Calculated properties

Within a mean-field microkinetic model on optB88-vdW//rev-vdW-DF2 (worse than guessing on published processes), thermal ALD of Ru on Ru(0001) from RuH2(PF3)4, then O3 (doses: 10 Pa for 2 s then 100 Pa for 10 s, with 5 s purges) (remark: this model missed its lab check; unlimited, CVD-like growth from an endless supply of gas, with solid RuO2 favoured) is found to have a net Ru GPC at 100 °C of 0.63 atoms/nm² and a net Ru GPC at 300 °C of 0.21 atoms/nm².